{"formula": "AsAuCu2SSe3", "sg": "Cm", "case": "uniaxially strained by +3% along [001], zero transverse strain", "xc": "PBE", "D(E) averaged from about 0.2 eV below to about 0.2 eV above EF [states/eV per atom]": 0.603, "E_strain [meV per atom]": 4.097, "uniaxial stress (+ tensile, − compressive) [GPa]": 1.966}
{"formula": "Si3C2Ge", "sg": "Pm", "xc": "PBE", "unit cell dimension a [Å]": 6.014, "b [Å]": 3.273, "cell parameter along the c axis [Å]": 8.232, "mass density [g cm⁻³]": 3.707, "average nearest-neighbor distance ⟨dNN⟩ [Å]": 1.980, "β angle of the conventional unit cell [deg]": 90.03}